crystal, symmetry, system, method, remark, result
diamond cubic Si, -, "C_i–N_i center, ground-state configuration in each charge state", DD-r2SCAN, -, "minimum principal component of the elastic dipole tensor, charge state -1, Fermi level at the valence band maximum (positive for expansion) -1.5 eV; intermediate principal double-force moment of the defect (elastic dipole, positive = expansive), charge -1, Fermi level at the top of the valence band 4.5 eV; elastic dipole tensor, max. principal value (q = -1, E_F at VBM, > 0 for expansion) 25.6 eV"
InGaZnO4, P2/m, "Sn_In–V_In center, ordered cation arrangement, most stable geometry at each charge q", DD-r2SCAN, the supercell may bias an open shell's anisotropy; not checked against measurements, "minimum principal component of the elastic dipole tensor, charge state -1, Fermi level at the valence band maximum (positive for expansion) -4.6 eV; intermediate principal double-force moment of the defect (elastic dipole, positive = expansive), charge -1, Fermi level at the top of the valence band -1.8 eV; elastic dipole tensor, max. principal value (q = -1, E_F at VBM, > 0 for expansion) 2.5 eV"
beta-Si3N4, P6_3/m, "O_N–O_i center, ground-state configuration in each charge state", DD-r2SCAN, not checked against measurements, "minimum principal component of the elastic dipole tensor, charge state -3, Fermi level at the valence band maximum (positive for expansion) -1.3 eV; intermediate principal double-force moment of the defect (elastic dipole, positive = expansive), charge -3, Fermi level at the top of the valence band 5.2 eV; elastic dipole tensor, max. principal value (q = -3, E_F at VBM, > 0 for expansion) 22.1 eV"
4H-SiC, -, "Cl_C–V_C center, ground-state configuration in each charge state", r2SCAN, not checked against measurements, "minimum principal component of the elastic dipole tensor, charge state +2, Fermi level at the valence band maximum (positive for expansion) -5.4 eV; intermediate principal double-force moment of the defect (elastic dipole, positive = expansive), charge +2, Fermi level at the top of the valence band 14.6 eV; elastic dipole tensor, max. principal value (q = +2, E_F at VBM, > 0 for expansion) 26.7 eV"